Q: What does DFT-PBEsol give for Cu5 Ni1 V2 (P-4m2, tetragonal)?
A: The volume per atom is 11.6 A^3/atom.

Q: What does MACE-MPA-0 (machine-learned potential) give for MoGaO4 (I41md)?
A: The volume per atom is 11.1 A^3/atom.

Task: estimate the MACE-MPA-0 (machine-learned potential) result for N1 Nb1 Ta1 (P-3m1, trigonal).
Answer: volume per atom 13.4 A^3/atom

Task: estimate the DFT-PBEsol result for BaSrPtGe (R3m).
Answer: volume per atom 34.9 A^3/atom